{"formula": "TiMoC", "sg": "P3m1, no. 156", "case": "(10-10)-plane biaxial strain: +2.4%", "xc": "GGA-PBE", "remark": "doubtful: the cells may differ in a second way, such as a distortion that only some of them made, so their differences needn't come from the stated change", "theoretical density [g/cm³]": 6.666, "⟨d_NN⟩ [Å]": 2.100, "shortest C–X distance (X in the first shell) [Å]": 2.097, "first-shell C bond distance (max.) [Å]": 2.145, "strain perpendicular to the (10-10) plane [%]": -2.177}
{"formula": "ruthenium diselenide", "sg": "Pnnm, no. 58", "case": "-2.4% strain along the [010] axis, no transverse cell relaxation", "xc": "GGA-PBEsol", "frequency of the lowest Γ-point optical mode (negative values denote imaginary frequencies) [1/cm]": 126.2}